Crystal  Symmetry  System  Method  Remark  Result
Al7 N8 Sc1  Cm  Mn_{i}, atomically ordered alloy  r2SCAN with HSE06 band edges  a lower state may be missing; such peaks were too low in GaN  emission peak energy for radiative hole capture in charge state +1 2.51 eV
aluminium nitride  P63mc  Al primary knock-on atom (PKA), wurtzite phase, 97.2 eV PKA bonded to 4 N, 192 atoms, T = 0 K, launched ~3° off [10-10] and 59° off the vector to a bonded neighbor, aimed to miss the N atom 3.6 Å ahead by 0.5 Å, one MD run  r2SCAN molecular dynamics  -  ΔE_pot at 35.63 fs (relative to the pristine crystal) 50.13 eV; ΔE_pot at 54.58 fs (relative to the pristine crystal) 64.78 eV; ΔE_pot at 82.19 fs (relative to the pristine crystal) 66.05 eV; ΔE_pot at 122.27 fs (relative to the pristine crystal) 52.44 eV; ΔE_pot at 179.98 fs (relative to the pristine crystal) 44.08 eV; ΔE_pot at 270.8 fs (relative to the pristine crystal) 36.85 eV
Sn substituting for Al at the Σ3 (112)[1-10] symmetric tilt grain boundary in RhAl with the CsCl structure  -  1 solute atom per 0.87 nm²  r2SCAN  not checked against measurements  effect of solute on work of separation, per solute atom, Rice-Wang (positive = cohesion-enhancing, negative = embrittling), ground-state solute site on either fracture surface -1.46 eV; change in work of separation per area, solute in the most favourable surface site on either side of the fracture -0.27 J/m^2; ΔE_seg,surf vs substitutional site in bulk RhAl, most stable site on either fracture surface, negative if bound -2.35 eV
beta-Ga2O3  C2/m  Be on Ga's site next to Mg on Ga's site, in its lowest form at each charge  DD-r2SCAN  the supercell may bias an open shell's anisotropy; not checked against measurements  change in formation energy per unit tensile biaxial strain in the (001) plane for charge state -1 with the Fermi level at the valence band maximum -12 meV/%; dE_f/dε (uniaxial stress ∥ [100], tensile ε > 0, q = -1, E_F = E_VBM) -27 meV/%
a-HfO2 (6.7 OH/nm²)  -  reaction O-TiCl3* + H2O → O-TiCl2(OH)* + HCl (co-reactant's ligand exchange; following O-H* + TiCl4 → O-TiCl3* + HCl; the grafted Ti is bonded to one O and one OH of the surface), cell area 1.19 nm²  r2SCAN+rVV10  one patch of a glass that a learned potential made  change in outward dipole moment per cell from the pre-reaction to the post-reaction surface (any gaseous product removed) 0.10 e Å
amorphous gallium-zinc oxide (1:2 Ga:Zn)  -  Zn atom (bonded to 4 O; 3.02 Å from the defect) at interstitial H (charge +1; as a hydroxyl; nearest metals Ga at 2.4 Å, Zn at 2.4 Å, Zn at 2.5 Å, Zn at 2.9 Å and Zn at 3.0 Å)  r2SCAN  such values missed their lab check; a learned potential made the glass; includes a lasting rearrangement of the glass  ⁶⁷Zn NQCC (C_Q) 29.7 MHz; quadrupolar asymmetry parameter η_Q 0.45
amorphous-phase In2O3  -  metal with a share of the trapped electrons at an O vacancy (charge 0)  r2SCAN ΔSCF  not checked against measurements; a learned potential made the glass; most sites may ionize in a larger cell; some sites aren't minima in HSE06; some sites include a lasting rearrangement of the glass  ΔE_B(In 3d) relative to the In average in the defect-free film (mean of 37 sites where the atom is In) -0.28 eV; ΔE_B(In 3d) relative to the In average in the defect-free film (minimum of 37 In sites) -0.84 eV; In 3d binding energy minus its mean over In atoms in the defect-free film, highest of 37 sites where the atom in question is In 0.21 eV; intersite spread in the chemical shift of the In 3d photoelectron binding energy (1σ, restricted to the 37 sites where that atom is In) 0.20 eV; mean In 3d core-level binding-energy shift over the 5 sites bonded to 3 O (relative to the In mean in the defect-free film) -0.40 eV; mean In 3d core-level binding-energy shift over the 21 sites bonded to 4 O (relative to the In mean in the defect-free film) -0.25 eV
amorphous In-Ga oxide (In:Ga = 2:1)  -  O atom (neighbours In at 2.07 Å (which has 7 O), In at 2.20 Å (6 O), In at 2.22 Å (6 O), In at 2.44 Å (6 O)), defect-free, quenched sample 8, 1 eV broadening, energy scale calibrated to ZnO's measured peak  LAK with a full core hole on r2SCAN geometries  such values missed their lab check; a learned potential made the glass  oxygen K-edge XAS onset (0.25 Mb cross-section threshold) 531.14 eV; normalized first moment of the O K-edge XAS spectrum over 528–548 eV 538.38 eV; energy of the 1st of 3 peaks in the oxygen K-edge X-ray absorption spectrum 532.8 eV; O K-edge photoabsorption peak location (no. 2 of 3) 537.1 eV; oxygen K-edge NEXAFS peak position (3rd peak out of 3) 539.5 eV
gallium(III) antimonide  F-43m  uniaxial tension along [100] superimposed on a constant hydrostatic tensile stress of 2 GPa, other stress components relaxed, stress and strain relative to the hydrostatic state  r2SCAN  -  true stress at 15% tensile strain 8.69 GPa; true stress at 17.5% tensile strain 9.72 GPa; true stress at 20% tensile strain 10.5 GPa; true stress at 22.5% tensile strain 11.1 GPa; true stress at 25% tensile strain 11.6 GPa; true stress at 27.5% tensile strain 11.9 GPa
Ga7AlAs8  F-43m  Pt on Ga's site, an ordered alloy, on the 4a site with 4 As neighbours at a mean 2.46 Å  DD-RSH-CAM  -  nearest-neighbour Pt–As distance, charge state +1 2.40 Å; off-center displacement of Pt (charge state +1) 0.10 Å; nearest-neighbour Pt–As distance, charge state 0 2.39 Å; off-center displacement of Pt (charge state 0) 0.09 Å; nearest-neighbour Pt–As distance, charge state -1 2.42 Å; off-center displacement of Pt (charge state -1) 0.10 Å
clean β-Si3N4(0001) surface  -  etch step *Si + *NH2 + HBr(g) → *Si-Br + NH3(g) (HBr turning NH2 into NH3; once the site has reacted with 2 HBr), cell area 1.50 nm²  HSE06-D3(BJ)//r2SCAN+rVV10  not checked against measurements; the surface is metastable, as it has a lower form  E_act (adsorbed reactants → TS) 0.69 eV; relative TS energy (separated reactants = 0) -0.26 eV; reverse barrier from the adsorbed products 2.10 eV
polar orthorhombic (Pca21) Hf0.5Zr0.5O2  -  clamped to the polar phase's (011) plane at -1% biaxial strain, in its own lowest orientation, one quasi-random Hf16Zr16O64 cell  HSE06 on r2SCAN+rVV10 geometries  not checked against measurements  relative energy with respect to the ferroelectric Pca2_1 film 0.0 meV per formula unit
amorphous 1:1:4 indium-gallium-zinc oxide  -  O atom (bonded to 4 Zn; 2.58 Å from the defect) at an O vacancy with one H 3.4 Å away (charge -1; as H on metal; the missing O was bonded to 1 Ga and 2 Zn; the metals nearest to the vacant site are Zn at 1.6 Å, Zn at 1.7 Å, Zn at 2.1 Å, Zn at 2.2 Å and Zn at 3.3 Å)  r2SCAN  such values missed their lab check; a learned potential made the glass; it may ionize in a larger cell; metals trap two of the electrons, and in HSE06 such forms are almost never as stable as charge +1; includes a lasting rearrangement of the glass  ¹⁷O NMR quadrupolar coupling parameter C_Q -2.56 MHz; quadrupolar asymmetry parameter η_Q 0.52
otherwise uncovered GaP(110)  -  reaction H2(g) + Cl* → H* + HCl(g) (exchange with a surface group; the molecule's H atom bonds to the surface group's Cl atom, and the rest of the molecule stays on the surface) at a surface Ga atom, H on an adjacent P atom, 1.25 nm² surface cell  r2SCAN+rVV10  includes a rearrangement of the surface; that state lies past the path's highest saddle  zero-point correction to the adsorption energy of the unreacted molecule 0.07 eV
bare Al(111)  -  Cl atom (bonded to Al of the surface) of the adsorbed product of the step AlCl3 → AlCl2* + Cl*, coverage 0.91 per nm²  r2SCAN ΔSCF on r2SCAN+rVV10 geometries  its lab check passed, but had no case like this; the product may have lower forms  E_B(Cl 2p3/2) (E_F = 0, calibrated to one experimental line) 198.05 eV
alpha-aluminium oxide  -  Zn_{Al}-H_{i} pair, μ_tot(q = -1) = 1 μB, μ_tot(q = -2) = 0 μB  r2SCAN + one-dimensional multiphonon theory with HSE06 coupling  one charge is never the lowest (negative U); the pair isn't bound at some charges; such values missed their lab check badly, and real capture can be far faster  direct multiphonon electron capture cross-section at 300 K, charge state -1 2.2e-16 cm²
reaction Ti(N(CH3)2)2Cl2* + H* → Ti(N(CH3)2)Cl2* + HN(CH3)2* on Si-terminated C54-TiSi2(111) precovered with 13.9 H per nm²  -  supercell area of 1.36 nm²  harmonic transition-state theory on rev-vdW-DF2  this method missed its lab check on clean surfaces' barriers; the surface itself rearranges; the layer rearranges into a higher form than its reference, and a lower one may exist; may include a further rebuilding of the surface; the barrier may be too low, as DFT didn't follow the whole path; DFT didn't follow the whole path; may be too fast, as any rise to the separated fragments isn't counted  log₁₀(k_1/s⁻¹), forward step, per site with θ = 1 for each adsorbed reactant, T = 200 °C -3.8; log₁₀(k_1/s⁻¹), forward step, per site with θ = 1 for each adsorbed reactant, T = 300 °C -1.1; log₁₀(k_1/s⁻¹), forward step, per site with θ = 1 for each adsorbed reactant, T = 400 °C 0.8
second saddle point along the reaction path for V–O bond rupture by HCl in water-solvated VO(OH)2-OVO(OH)2 (cluster model for V2O5)  -  3 further explicit waters, etchant at 1 mol/L, its parts already together, a path on which the metal first binds the new group; at this point: H transfer  B3LYP-D4/C-PCM  -  V(central)–O(leaving) bond length 1.827 Å; unsigned wavenumber of the imaginary mode 676 cm-1
amorphous Ga-Zn oxide (Ga:Zn = 5:1)  -  O atom (bonded to 2 Ga and 2 Zn; 3.22 Å from the defect) at an O vacancy (charge +2; the missing O was bonded to 3 Ga; nearest metals Ga at 1.6 Å, Ga at 2.2 Å, Ga at 2.6 Å, Ga at 3.3 Å and Ga at 3.4 Å)  r2SCAN  not checked against measurements; a learned potential made the glass; includes a lasting rearrangement of the glass; without the cell's charged background, about 0.2 eV higher per unit of positive charge; with the core hole its sign may differ  O 1s XPS binding energy shift (initial-state approximation) referenced to the mean of all O sites in the defect-free film 0.35 eV; O 1s BE shift (initial state only, same atom, defective minus pristine) -0.01 eV
bare, distorted (100) surface of cubic TaN  -  surface Ta atom (bonded to 5 N, and to I of the adsorbate; 0.6 Å below the adsorbate-free surface's top heavy atom; one of 4 alike) beside reacted SiI4 (split into I2Si (on Ta) and 2 × I (on Ta)), θ = 0.65 nm⁻²  r2SCAN+rVV10  the thin slab distorts; the surface is metastable, as it has a lower form; other products may be lower  shortest Ta-N bond distance 2.19 Å; longest Ta–N bond length 2.29 Å; Ta–I bond length to the adsorbate 2.86 Å
layered Ruddlesden-Popper perovskite Ba4Hf3O10  -  (001) film coherently strained by +2% in plane, I4/mmm, undistorted RP cell frame with a ≤ b  PBEsol on r2SCAN+rVV10 geometries  not checked against measurements; functionals give different space groups  average Born effective charge of O along the a axis -2.76 e; average Born effective charge of O along the b axis -2.76 e; average c-axis Born charge of oxygen -2.86 e
a-InGaZnO4 (6.9 OH/nm²)  -  surface Ga atom (bonded to 3 O, and to N of the adsorbate; 1.0 Å below the adsorbate-free surface's top heavy atom) beside the adsorbed product of the step O-H* + Ta(NtBu)(NEt2)3 → O-Ta(NtBu)(NEt2)2* + HNEt2, θ = 0.86 nm⁻²  HSE06 ΔSCF on r2SCAN+rVV10 geometries  its lab check passed, but had no case like this; one small patch, and a learned potential made the glass; the surface is metastable, as it has a lower form; its calibration, in a metal, may not carry over; the product may have lower forms  Ga 2p3/2 binding energy (referenced to the vacuum level of the adsorbate-free surface, calibrated to one measured line) 1122.07 eV
cluster of 3 cobalt atoms on the bare La2O3(0001) surface, hexagonal polymorph  -  lowest-energy geometry found, no chemical reaction with the support  r2SCAN+rVV10  this method missed its lab check; the reference is hcp Co, though this method puts fcc lower  energy per atom above the bulk-metal reference 2.02 eV
otherwise clean AlSb(110)  -  reaction H* + H* → H2(g) (recombinative desorption) at two bonded surface atoms (Al-H and Sb-H), 1.61 nm² cell  rev-vdW-DF2//r2SCAN+rVV10  not checked against measurements  overall reaction energy, products separated -0.01 eV; reaction energy, final state = products on the surface before desorption -0.06 eV; E_des of the gaseous product 0.05 eV